MnFe₃Ni₂(001) (C2/m), thickness t = 5.2 Å
functional: PBEsol
E_vac − EF: 4.65 eV

Sr₂ZnPBi(010) (P2₁/m), thickness t = 6.7 Å
functional: HSE06
ionization potential: 4.06 eV

YPo(101̄0) (Fm3̄m), thickness t = 6.3 Å
functional: HSE06
calculated band gap: 0.00 eV

D022 NbPd₃ (I4/mmm), Sc dopant on a Pd site (Sc_Pd) (site 1 of 2), substituted fraction x = 1/27
functional: r2SCAN
ΔE_sub: 0.30 eV

CuMoO₄-III(001) (P1̄), thickness t = 11.6 Å
functional: PBEsol
remark: not the ground state
γ_surf: 0.31 J/m^2

ordered InP₀.₅Sb₀.₅ (Pm), neutral vacancy on the In sublattice (V_In) (site 5 of 6), pure-element reservoirs, 24-atom supercell
functional: r2SCAN
E_f: 3.22 eV

Ca₂Nb₄IrPt₃ (Amm2)
functional: BEEF-vdW
remark: doubtful: it relaxed to a cell whose proportions differ from the given one's by over 8%
density of states within about 0.4 eV of the Fermi energy: 1.071 states/eV per atom
ΔE_mix vs. I4/mmm CaNb₂Ir₂ and I4/mmm CaNb₂Pt₂: 25.09 meV atom⁻¹

rocksalt ScS (Fm3̄m), Pd dopant on a Sc site (Pd_Sc), substituted fraction x = 1/16
functional: MS-B86bl
density of states within about 0.4 eV of the Fermi energy: 0.491 states/eV per atom

UFe₄Sn₂(100) (P4₂/mnm), thickness t = 10.6 Å
functional: r2SCAN
remark: doubtful
net magnetization: 0.79 Bohr magnetons per atom

Mg3Sc4Al (P4/mmm), (110) surface, 4.9 Å film
functional: LDA
E_vac − EF: 3.30 eV

CaAg3In (I4mm)
functional: r2SCAN
density of states within about 0.2 eV of the Fermi energy: 0.397 states/eV per atom

CsCaSbCl₆(112̄0) (P312), thickness t = 14.0 Å
functional: BLYP
conduction band minimum below the vacuum level: 3.20 eV

CaWO₄(101) (I4₁/a), thickness t = 9.5 Å
functional: vdW-DF-C09
remark: doubtful: it includes the strain energy of another functional's geometry
γ_surf: 0.92 J/m^2

CaAu₂GaAl(100) (I4̄m2), thickness t = 8.3 Å
functional: AM05
density of states within about 0.2 eV of the Fermi energy: 0.562 states/eV per atom

K₂BeO₂(010) (P2₁/c), thickness t = 11.5 Å
functional: PBEsol
γ_surf: 0.42 J/m^2

CoFe, (110) film, t ≈ 8 Å, outermost Fe atoms replaced with Pt
functional: LDA
calculated band gap: 0.00 eV

MgLaPd2Al (P4/nmm)
functional: PBEsol
bulk modulus B: 83 GPa

AuBi2F12 (P-1)
functional: rev-vdW-DF2
density of states within about 0.4 eV of the Fermi energy: 0.213 states/eV per atom

Sc₄BBr₃Cl₂ (P1̄), I dopant on a Br site (I_Br) (site 1 of 2), substituted fraction x = 1/9
functional: r2SCAN
a-axis lattice constant: 3.667 angstrom
cell length b: 7.760 angstrom
lattice parameter c: 8.563 angstrom
mean dopant–neighbour distance over the 4 closest atoms: 2.995 angstrom
per-atom volume change ΔV/V0: 2.413 %

SiO2 (P212121), Sn substituting for Si (site 1 of 2), 12.5% Sn
functional: HSE06
calculated largest spacing between adjacent energy levels near the Fermi level: 6.139 eV
calculated occupied-unoccupied gap: 6.139 eV
experiment: undoped SiO2 (phase not stated): band gap 9.0 eV (300 K)

Nb₄Mn₅Al(110) (P4/mmm), thickness t = 4.3 Å
functional: r2SCAN
net magnetization: 0.91 Bohr magnetons per atom

Sr3Pt4Zn4 (C2/m), Ga substituting for Zn (4-fold site), 1 in 12
functional: PBEsol
density of states within about 0.4 eV of the Fermi energy: 0.375 states/eV per atom

Sc3Te (Cmcm)
functional: SevenNet-l3i5 (machine-learned potential)
V/N: 24.2 A^3/atom

Zr₃N₄(112̄0) (R3̄m), thickness t = 5.1 Å
functional: r2SCAN
γ_surf: 2.37 J/m^2

Ni2In3 (P-3m1)
functional: r2SCAN
density of states within about 0.4 eV of the Fermi energy: 0.327 states/eV per atom

Pd₂Ni₅ (R3̄m)
functional: MS-B86bl
density of states within about 0.4 eV of the Fermi energy: 1.103 states/eV per atom
spin polarization near EF: -67.26 %
maximum local spin moment: 0.833 μ_B

Sc₂VIr₅B₂ (P4/mbm), Mn dopant on an Ir site (Mn_Ir) (4-fold site), substituted fraction x = 1/20
functional: PBEsol
remark: doubtful
M_tot per cell: 1.96 μ_B

Ti6PtTe2 (P-62m), (10-10) surface, 12.5 Å film
functional: r2SCAN
average nearest-neighbor distance: 2.664 angstrom
vertical distance between the film's topmost and bottommost nuclei: 10.69 angstrom
min. internuclear distance: 2.454 angstrom

Mo₃S₂Se₄, neutral vacancy on the Mo sublattice (V_Mo) (next to 1 S and 5 Se) in a sheet, 27 atoms/cell
functional: PBEsol
remark: doubtful
ionization potential: 5.02 eV

TaCoSi (Pnma), Hf dopant on a Ta site (Hf_Ta), substituted fraction x = 1/8
functional: r²SCAN+SOC
density of states within about 0.4 eV of the Fermi energy: 0.433 states/eV per atom

ScAgTe₂(101̄0) (P3̄m1), thickness t = 10.8 Å
functional: HISS+SOC
calculated minimum vertical band gap: 1.420 eV

Cd₂HgS₃ (Cmc2₁)
functional: PET-OMat-S (machine-learned potential)
bulk modulus B: 52 GPa